Calculated properties

Formula & Space group & System & Theory & Remark & Result \\
\hline
rutile GeO$_{2}$ & No. 136 & scandium atom occupying a germanium lattice site ($\mathrm{Sc_{Ge}}$), total magnetic moment 1 μB for q = 0 and 0 μB for q = -1 & HSE06 & such barriers missed their lab check, and real ones can be far lower & classical activation energy for electron capture at charge 0, from the CC diagram 0.86 eV \\
Pca2₁ HfO$_{2}$ with 6.25% Ca on cation sites, compensated by vacancies on 3.12% of O sites & - & film orientation (111), +2% biaxial strain, single quasi-random Hf$_{30}$Ca$_{2}$O$_{62}$ supercell, lowest unconstrained path located for switching 32 formula units & r2SCAN+rVV10 & not checked against measurements; the path passes a structure below both polar states & energy barrier for polarization reversal 28.2 meV per formula unit \\
GaN/SiO$_{2}$ heterostructure formed on the polar surfaces of GaN & - & Ga atom (bonded to 4 N at 1.83 to 1.94 Å; 1.8 Å from the defect's centre; 1.6 Å into the GaN from the interface at the N face (000-1) of GaN) at an N dangling bond (backed by three Ga) (charge -1; 1.0 Å into the GaN from the interface at the N face (000-1) of GaN) in a stack & HSE06 ΔSCF & atoms' shifts narrowly missed their lab check; one small model of the interface & Ga 2p chemical shift relative to the same atom in the absence of the defect -1.11 eV \\
vapor-phase BCl$_{3}$ addition to MoOCl$_{3}$ producing Mo(BCl$_{2}$O)Cl$_{4}$ & - & - & ωB97M-V//ωB97X-D3(BJ) & - & transmission coefficient κ (Eckart tunneling, highest TS, 100 °C) 1; transmission coefficient κ (Eckart tunneling, highest TS, 200 °C) 1; transmission coefficient κ (Eckart tunneling, highest TS, 300 °C) 1; transmission coefficient κ (Eckart tunneling, highest TS, 400 °C) 1 \\
reaction Ni(iPr-dad)2* → Ni(CH3CH(CH3)NCHCHNC(CH3)CH3)(iPr-dad)* + H* on Al/Ni-terminated NiAl(110) precovered with 4.9 C2H5 per nm² & - & 1.64 nm² cell, iPr-dad: 1,4-diisopropyl-1,4-diazabutadiene & harmonic transition-state theory on RPBE//rev-vdW-DF2 & the barrier may be too high, as the path starts above the reactants' lowest state; may be too fast, as any rise to the separated fragments isn't counted; the reactant is unbound in this method, so this means little & log10 of the forward rate constant in s⁻¹ at 200 °C -13.9; log10 of the forward rate constant in s⁻¹ at 300 °C -9.2; log10 of the forward rate constant in s⁻¹ at 400 °C -5.9 \\
the product complex of the gas-phase protolysis Mo((CH3)3CN)2(N(CH3)2)2 + CH3CH(CH3)OH → Mo(CH3CH(CH3)O)((CH3)3CN)2(N(CH3)2) + HN(CH3)2 & - & singlet & ωB97X-D3(BJ) & - & H-N bond distance (bond that forms during the reaction) 1.01 Å; MBO of the H–N bond that forms in the reaction 0.93 \\
bare Mo(110) & - & surface Mo atom (bonded to 10 Mo, and to Zn and C of the adsorbate; 0.1 Å above the adsorbate-free surface's top heavy atom) beside intact adsorbed ZnMe2, coverage 0.89 per nm² & RPBE ΔSCF on r2SCAN+rVV10 geometries & its lab check passed, but had no case like this; at best metastable, as a reacted form is lower & Mo 3d5/2 core-level binding energy relative to E$_{F}$ (calibrated against one experimental peak) 227.74 eV; Mo 3d5/2 binding energy shift relative to the substrate peak -0.16 eV \\
GaN & - & calcium atom occupying a gallium lattice site neighboring a beryllium atom occupying a gallium lattice site ($\mathrm{Ca_{Ga}}$–$\mathrm{Be_{Ga}}$), charge -1, spin 1/2, about C1 symmetry, nucleus: Ga with 4 N at 1.94 to 1.96 Å, 4.46 Å from the atom with the most spin & DD-PBE0 on HSE06 geometries & the sign means little, as η is near 1 & nuclear quadrupole coupling constant (NQCC) of gallium-69 -3.37 MHz \\
cubic diamond (C) & - & native carbon interstitial neighboring a substitutional magnesium impurity ($\mathrm{C_{i}}$–$\mathrm{Mg_{C}}$), charge state -1, C1 symmetry, close to Cs & r²SCAN & - & ⟨d(C–C)⟩ over 2 C neighbors of the defect C 1.533 Å; total magnetic moment (spin contribution) 1 μB \\
4H-SiC & No. 186 & vanadium atom occupying a silicon lattice site neighboring a scandium atom occupying a silicon lattice site, ground-state structure at each charge state q & HSE06 & its two charges lie on unlike sites or axes; a charge isn't stable at this strain; not checked against measurements & ε(+1/0) − E$_{VBM}$ at +2% biaxial (001) strain -0.097 eV \\
rutile SnO$_{2}$ & No. 136 & manganese atom occupying a tin lattice site ($\mathrm{Mn_{Sn}}$), charge -1, spin 2, about C2h symmetry, nucleus: O with 2 Sn at 2.04 Å and 1 Mn at 2.05 Å, 2.05 Å from the atom with the most spin, mean of 2 alike & DD-PBE0 on HSE06 geometries & - & Fermi contact hyperfine coupling a$_{iso}$ of ¹⁷O -7.17 MHz; ¹⁷O dipolar hyperfine coupling T (A∥ = a$_{iso}$ + 2T) 0.42 MHz; ¹⁷O NQCC 6.51 MHz; local spin population from Voronoi analysis 0.021 electrons \\
amorphous oxide with a metal composition of In:Ga:Zn = 1:2:1 & - & O atom (bonded to 2 Ga and 1 Zn; to 3 Ga and 1 Zn without the defect; 2.82 Å from the defect) at an O vacancy (charge 0; the missing O was bonded to 1 In and 2 Ga; nearest metals Ga at 1.5 Å, Ga at 1.6 Å, In at 2.3 Å, Zn at 2.9 Å and Zn at 2.9 Å) & r²SCAN & such values missed their lab check; a learned potential made the glass & oxygen-17 quadrupolar coupling C_Q 3.84 MHz; asymmetry η$_{Q}$ of the quadrupole coupling tensor 0.65 \\